(011) head-to-tail 90° domain wall in ferroelectric orthorhombic HfO2 (Pca21), a twin that exchanges b and c, by the operation (-a,c,b) by HSE06 on r2SCAN+rVV10 geometries (remark: not checked against measurements) => domain-wall energy 593.1 mJ/m², barrier to translate the whole wall by one step with each O remaining in its original cation tetrahedron 118.3 mJ/m²
180° domain wall on (10-10) in R3c LiTaO3, the X wall, at +3% biaxial strain across the polar axis by HSE06 on r2SCAN+rVV10 geometries (remark: not checked against measurements; the cell's two walls differ) => domain-wall energy 73.6 mJ/m², ΔE‡ for a one-step displacement of the whole domain wall, per wall area 5.6 mJ/m²
180° domain wall parallel to (31-40) in GaN (wurtzite, P6_3mc), an IDB* with a kink every 3½ cells, whose step moves those kinks, at +5% biaxial strain across the polar axis by GGA-PBEsol (remark: not checked against measurements) => domain-wall energy 257.5 mJ/m², ΔE‡ for a one-step displacement of the whole domain wall, per wall area 103.3 mJ/m², change in polarization across the domain wall 234.3 μC/cm2
the 180° domain wall on (11-20) in wurtzite MgSe, the armchair inversion boundary, at -3% biaxial strain across the polar axis by LDA on r2SCAN+rVV10 geometries (remark: not checked against measurements) => domain-wall energy 123.7 mJ/m², ΔE‡ for a one-step displacement of the whole domain wall, per wall area 127.5 mJ/m²
(100) 180° domain wall in orthorhombic Pca21 ZrO2, with the tetragonal pattern kept and the polar layers shifted by half a cell, strained across the polar axis by +1.5% along a and 0% along b by HSE06 on r2SCAN+rVV10 geometries (remark: not checked against measurements) => domain-wall energy 212.3 mJ/m²
180° domain wall parallel to (21-30) in AlN (wurtzite, P6_3mc), an IDB* with a kink every 2½ cells, whose step moves those kinks, at -4% biaxial strain across the polar axis by r²SCAN (remark: not checked against measurements) => domain-wall energy 330.6 mJ/m², ΔE‡ for a one-step displacement of the whole domain wall, per wall area 303.5 mJ/m², change in polarization across the domain wall 309.0 μC/cm2
the 180° domain wall on (21-30) in wurtzite CuBr, an IDB* with a kink every 2½ cells, whose step moves those kinks by LDA on r2SCAN+rVV10 geometries (remark: not checked against measurements; the cell's two walls may interact) => domain-wall energy 18.2 mJ/m², ΔE‡ for a one-step displacement of the whole domain wall, per wall area 56.6 mJ/m²
the 180° domain wall on (10-10) in wurtzite Al0.574Mg0.213Hf0.213N, the zigzag inversion boundary IDB*, one random arrangement of 216 sites by r2SCAN+rVV10 (remark: not checked against measurements) => domain-wall energy 187 mJ/m², mean barrier for uniform one-step translation of the domain wall without kinks or nuclei 243 mJ/m²
(100) 180° domain wall in orthorhombic Pca21 Hf0.5Zr0.5O2, with the tetragonal pattern reversed and the polar layers in register, cations ordered in planes that alternate along c by r²SCAN (remark: not checked against measurements) => domain-wall energy 272.9 mJ/m², wall-migration energy barrier for a single step of the entire wall, with O moving across the cation plane 33.4 mJ/m², polarization change across the domain wall, with oxygen crossing the cation plane 137.3 μC/cm2
180° domain wall parallel to (10-10) in Zn0.833Ca0.167O (wurtzite, P6_3mc), the zigzag inversion boundary IDB*, one random arrangement of 216 sites by HSE06 on r2SCAN+rVV10 geometries (remark: not checked against measurements) => domain-wall energy 117 mJ/m²
the 180° domain wall on (10-10) in wurtzite CuI, the zigzag inversion boundary IDB* by r²SCAN (remark: not checked against measurements) => domain-wall energy 15.6 mJ/m², ΔE‡ for a one-step displacement of the whole domain wall, per wall area 118.6 mJ/m², change in polarization across the domain wall 52.3 μC/cm2
180° domain wall parallel to (10-10) in ZnO (wurtzite, P6_3mc), the zigzag inversion boundary IDB*, at -3% biaxial strain across the polar axis by HSE06 on r2SCAN+rVV10 geometries (remark: not checked against measurements) => domain-wall energy 168.6 mJ/m², ΔE‡ for a one-step displacement of the whole domain wall, per wall area 337.0 mJ/m²